First-principles data

Compound, Symmetry, System, Functional, Remark, Result
ordered Ta0.5Nb0.5C, #187, "(11-20) surface plane, 7.5 Å film", PBE, doubtful: it includes the strain energy of another functional's geometry, surface energy σ 2.57 J m-2
AgCl, -, "(001)-oriented film, about 11 Å thick", vdW-DF-cx, -, CBM depth below vacuum 4.50 eV
ordered Cd0.2Zn0.8S0.2Se0.8, #44, "(100) surface plane, 8.0 Å film", PET-MAD-S 1.6+D3(BJ) (machine-learned potential), -, surface energy σ 0.57 J m-2
CuAl5, #65, "(100) surface plane, 3.9 Å film", PBEsol, -, average nearest-neighbor distance ⟨dNN⟩ 2.594 angstrom; z_max − z_min of the slab's atomic positions 2.827 angstrom; closest atom–atom distance 2.553 angstrom